Simulation summary

[rev-vdW-DF2] Ru(C5H7O2)3 at the bare Cu(111) surface, coverage 0.67 per nm², intact: shortest O(adsorbate)-Cu(surface) bond length = 2.03 Å